r2SCAN ΔSCF gives a Sc–Na defect pair (Sc_Mg–Na_Mg) in MgO (magnesium monoxide) (charge 0, atom: Sc with 6 O at 2.08 to 2.13 Å, part of the defect) (remark: such values missed their lab check, which had only other elements) a Sc 2p core-level binding energy shift relative to substitutional Sc on the Mg site in charge state +1 of -0.45 eV, a Sc 2p BE shift due to initial-state effects, relative to the Sc-on-Mg defect at q = +1 of -0.44 eV and a final-state contribution to the Sc 2p core-level shift relative to Sc on the Mg site in charge state +1 of -0.01 eV. PBEsol ΔSCF on r2SCAN geometries predicts that a Sn–Sc defect pair (Sn_Ga–Sc_Ga) in GaN (gallium mononitride) (charge +1, atom: Sc with 4 N at 2.04 to 2.10 Å, part of the defect) (remark: such values missed their lab check, which had only other elements) has a Sc 2p core-level binding energy shift relative to substitutional Sc on the Ga site in charge state 0 of 0.44 eV. r2SCAN ΔSCF predicts that Li on Al's site next to Sc on Al's site in wurtzite AlN (space group P63mc) (charge -2, atom: Sc with 5 N at 1.96 to 2.85 Å, part of the defect) (remark: such values missed their lab check, which had only other elements) has a Sc 2p core-level binding energy shift relative to substitutional Sc on the Al site in charge state 0 of -1.27 eV, a Sc 2p BE shift due to initial-state effects, relative to the Sc-on-Al defect at q = 0 of -1.25 eV and a final-state contribution to the Sc 2p core-level shift relative to Sc on the Al site in charge state 0 of -0.02 eV. r2SCAN ΔSCF predicts that Sc on Ce's site next to a vacancy of O in ceria (CeO2) (space group Fm-3m) (charge +1, atom: Sc with 7 O at 2.12 to 2.27 Å, part of the defect) (remark: such values missed their lab check, which had only other elements) has a Sc 2p core-level binding energy shift relative to substitutional Sc on the Ce site in charge state -1 of -0.25 eV, a Sc 2p BE shift due to initial-state effects, relative to the Sc-on-Ce defect at q = -1 of -0.39 eV and a final-state contribution to the Sc 2p core-level shift relative to Sc on the Ce site in charge state -1 of 0.14 eV. r2SCAN ΔSCF predicts that a Sr–Sc defect pair (Sr_Hf–Sc_Hf) in ordered Hf0.5Zr0.5O2 (space group Pc) (polar orthorhombic phase, Hf and Zr in alternate (001) planes, charge -1, atom: Sc with 8 O at 2.00 to 2.71 Å, part of the defect) (remark: such values missed their lab check, which had only other elements) has a Sc 2p core-level binding energy shift relative to substitutional Sc on the Hf site in charge state -1 of -0.01 eV, a Sc 2p BE shift due to initial-state effects, relative to the Sc-on-Hf defect at q = -1 of -0.06 eV and a final-state contribution to the Sc 2p core-level shift relative to Sc on the Hf site in charge state -1 of 0.05 eV.